First-principles data

| Compound | System | Functional | Remark | B 1s initial-state shift vs. B bound to 3 Cl in BCl3(g) [eV] |
|---|---|---|---|---|
| clean (0001)-oriented α-Al2O3 surface | B atom (in BCl2; bonded to 2 Cl, and to O of the surface) of the adsorbed product of the step BCl3 → BCl2* + Cl*, coverage = 0.73/nm2 | r²SCAN ΔSCF on r²SCAN+rVV10 geometries | not checked against measurements; the product may have lower forms | 0.68 |